Calculated properties

With GGA-PBEsol, we obtain for intermetallic Nb$_3$In [P4/mmm] a resistivity at 300 K of 25.5 μΩ cm.